DFT results

An O atom (bonded to 1 In, 1 Ga and 2 Zn; 3.56 Å from the defect) at an O vacancy (charge 0; the missing O was bonded to 1 In, 1 Ga and 2 Zn; nearest metals Ga at 1.8 Å, In at 2.3 Å, Zn at 2.5 Å, Zn at 2.5 Å and Zn at 3.2 Å) in InGaZnO4 with an amorphous structure was studied in r²SCAN (remark: such values missed their lab check; a learned potential made the glass), where its nuclear quadrupole coupling constant C_Q of ¹⁷O equals -2.22 MHz and its quadrupolar asymmetry parameter ηQ equals 0.76.